First-principles data

Crystal; Case; Theory; Remark; Result
reaction Rh(acac)(cod)* → Rh(cyclo[CH2CH2CHCHCH2CHCHCH])(acac)* + H* on Rh(211) precovered with 11.2 H per nm²; 1.78 nm² cell, acac: acetylacetonate, cod: 1,5-cyclooctadiene; r2SCAN+rVV10//rev-vdW-DF2; "the same calculation in rev-vdW-DF2 missed its lab check on clean surfaces' barriers; the slab's lower magnetic state isn't used"; ETS − EIS, with the adsorbed reactant as initial state 1.02 eV
elementary step CF₃C(O)O* → CF₂C(O)O* + F* on O-covered Ir(111) with 5.8 preadsorbed O atoms per nm²; 1.03 nm² cell; rev-vdW-DF2; this method missed its lab check on clean surfaces' barriers; "ETS − EIS, with the adsorbed reactant as initial state 2.16 eV; reverse activation energy relative to the separately adsorbed products 1.52 eV; ΔETS relative to the clean surface (gas-phase reference for both) 0.77 eV"
reaction Ru(PhEt)(chd)* → Ru(chd)* + PhEt* on Ru(0001) precovered with 7.5 CO per nm²; 1.59 nm² cell, PhEt: ethylbenzene, chd: 1,3-cyclohexadiene; RPBE//rev-vdW-DF2; "DFT didn't follow the whole path; the saddle is mainly another motion than the bond's breaking; the reactant is unbound in this method, so this means little"; ETS − EIS, with the adsorbed reactant as initial state 1.52 eV